Calculated properties

[DFT (r2SCAN)] Sc3PuS6 (space group P21/m): electron DOS mass mde = 2.1 m0, conduction band effective density of states Nc at 300 K = 7.6e+19 per cm³, spacing of the two lowest conduction bands in the spin channel of the CBM = 0.07 eV, effective mass of a hole (m*h) = 6.7 m0, density-of-states mass md* for holes = 8.3 m0, valence band effective density of states Nv at 300 K = 6e+20 per cm³
[r2SCAN+rVV10] cesium cadmium bromide (Cs7Cd3Br13) (space group #140): electron DOS mass mde = 0.45 m0, conduction band effective density of states Nc at 300 K = 7.6e+18 per cm³, energy offset of the second conduction band from the first = 0.51 eV, effective mass of a hole (m*h) = 6.3 m0, density-of-states mass md* for holes = 8.7 m0, valence band effective density of states Nv at 300 K = 6.5e+20 per cm³
[DFT (r2SCAN)] erbium ruthenium oxide (Er5Ru2O12) (space group #12): electron DOS mass mde = 7.1 m0, conduction band effective density of states Nc at 300 K = 4.7e+20 per cm³, spacing of the two lowest conduction bands in the spin channel of the CBM = 0.05 eV, effective mass of a hole (m*h) = 11 m0, density-of-states mass md* for holes = 9.9 m0, valence band effective density of states Nv at 300 K = 7.8e+20 per cm³
[DFT (r2SCAN)] Rb2SrZn2O4 (space group C2/m): electron DOS mass mde = 0.36 m0, conduction band effective density of states Nc at 300 K = 5.5e+18 per cm³, energy offset of the second conduction band from the first = 2.74 eV, effective mass of a hole (m*h) = 3.0 m0, density-of-states mass md* for holes = 8.6 m0, valence band effective density of states Nv at 300 K = 6.3e+20 per cm³
[r2SCAN+rVV10] Si5H8Cl4 (space group #82): electron DOS mass mde = 0.95 m0, conduction band effective density of states Nc at 300 K = 2.3e+19 per cm³, energy offset of the second conduction band from the first = 0.81 eV, effective mass of a hole (m*h) = 1.4 m0, density-of-states mass md* for holes = 3.6 m0, valence band effective density of states Nv at 300 K = 1.7e+20 per cm³
[r2SCAN+rVV10] (NH4)2PO3F (space group Pna21): electron DOS mass mde = 0.54 m0, conduction band effective density of states Nc at 300 K = 9.9e+18 per cm³, energy offset of the second conduction band from the first = 1.08 eV, effective mass of a hole (m*h) = 8.8 m0, density-of-states mass md* for holes = 9.8 m0, valence band effective density of states Nv at 300 K = 7.7e+20 per cm³
[DFT (r2SCAN)] gadolinium bismuth gold oxide (Gd2BiAuO6) (space group #2): electron DOS mass mde = 0.89 m0, conduction band effective density of states Nc at 300 K = 2.1e+19 per cm³, spacing of the two lowest conduction bands in the spin channel of the CBM = 0.56 eV, effective mass of a hole (m*h) = 1.6 m0, density-of-states mass md* for holes = 2.6 m0, valence band effective density of states Nv at 300 K = 1e+20 per cm³
[DFT (r2SCAN)] NaIrIO6 (space group #149): electron DOS mass mde = 10 m0, conduction band effective density of states Nc at 300 K = 8.4e+20 per cm³, spacing of the two lowest conduction bands in the spin channel of the CBM = 1.35 eV, effective mass of a hole (m*h) = 3.0 m0, density-of-states mass md* for holes = 3.6 m0, valence band effective density of states Nv at 300 K = 1.7e+20 per cm³
[DFT (r2SCAN)] cesium copper fluoride (Cs2CuF6) (space group #139): electron DOS mass mde = 3.7 m0, conduction band effective density of states Nc at 300 K = 1.8e+20 per cm³, energy separation to the opposite-spin conduction band minimum = 0.54 eV, effective mass of a hole (m*h) = 22 m0, density-of-states mass md* for holes = 13 m0, valence band effective density of states Nv at 300 K = 1.2e+21 per cm³
[r2SCAN+rVV10] Fr2NbAtBr5 (space group #107): electron DOS mass mde = 1.5 m0, conduction band effective density of states Nc at 300 K = 4.7e+19 per cm³, spacing of the two lowest conduction bands in the spin channel of the CBM = 0.04 eV, energy separation to the opposite-spin conduction band minimum = 0.45 eV, effective mass of a hole (m*h) = 1.7 m0, density-of-states mass md* for holes = 1.1 m0
[r2SCAN+rVV10] Na2MgSiSe4 (space group #82): electron DOS mass mde = 0.26 m0, conduction band effective density of states Nc at 300 K = 3.3e+18 per cm³, energy offset of the second conduction band from the first = 0.92 eV, effective mass of a hole (m*h) = 2.0 m0, density-of-states mass md* for holes = 5.4 m0, valence band effective density of states Nv at 300 K = 3.1e+20 per cm³
[DFT (r2SCAN)] strontium copper magnesium oxide (SrCuMg30O32) (space group #123): electron DOS mass mde = 13 m0, conduction band effective density of states Nc at 300 K = 1.1e+21 per cm³, spacing of the two lowest conduction bands in the spin channel of the CBM = 2.52 eV, density-of-states mass md* for holes = 13 m0, valence band effective density of states Nv at 300 K = 1.2e+21 per cm³, energy separation to the next valence band of the same spin = 0.53 eV